Calculated properties

the reaction Al(CH3O)Cl* → Al(CH3O)* + Cl* on Al-terminated Al3Ta(110) by rev-vdW-DF2 -> length of the breaking Al-Cl bond in the transition state 3.69 Å, transition-state imaginary-mode wavenumber with immobile slab atoms, sign dropped 42 cm^-1, net Bader charge of the adsorbate at the transition state -1.10 e, zero-point energy correction to the forward activation energy -0.02 eV
AlHCl(ads) → AlH(ads) + Cl(ads) on Al-terminated Al3Ti(110) by rev-vdW-DF2 -> length of the breaking Al-Cl bond in the transition state 3.21 Å, transition-state imaginary-mode wavenumber with immobile slab atoms, sign dropped 67 cm^-1, net Bader charge of the adsorbate at the transition state -0.90 e, zero-point energy correction to the forward activation energy -0.03 eV